Calculated properties

TaHfMo4 [P-3m1, #164] (fixed TaNbMo4 cell) was studied in r2SCAN, where its calculated bandgap energy equals 0.00 eV.
B6N5P [Pmm2] was studied in PBEsol (remark: doubtful: the gap is so narrow that the bands may be crossed or inverted), where its calculated bandgap energy equals 0.05 eV.
GeSiC2 [P-6m2, #187] ([1-100] axis strained uniaxially by +1.5%) was studied in revPBE0, where its calculated bandgap energy equals 2.89 eV.
Sc2PSe [P4/mmm, #123] was studied in WC, where its calculated bandgap energy equals 0.00 eV.